crystal  symmetry  case  theory  remark  ¹⁷⁷Hf Fermi contact hyperfine interaction [MHz]  ¹⁷⁷Hf anisotropic hyperfine parameter b (A∥ = a + 2b) [MHz]
monoclinic hafnium oxide  #14  N-F pair (N$_\text{O}$–F$_\text{i}$), charge -1, spin 1/2, on the O site with 3 Hf at a mean 2.08 Å, about C1 symmetry, nucleus: Hf with 7 O at 2.05 to 2.31 Å and 1 F at 2.20 Å, 4.19 Å from the atom with the most spin  DD-PBE0 on HSE06 geometries  this charge is never the stable one; the isotropic part lacks core polarization  5.29  0.79